Crystal  Symmetry  System  Functional  R(633 nm) from DMFT [%]  α_DMFT(λ = 633 nm) [per μm]  Photon energy at α = 5 × 10⁴ cm⁻¹ for an insulator in DMFT [eV]  Solar-weighted absorptance of a 200 nm layer from dynamical mean-field theory [%]
VO  Cmcm  double counting: following, bands: r2scan, kelvin: 600, wavelength: 633  r²SCAN+DMFT at 600 K with no U on the anions  26  16.6  1.0  80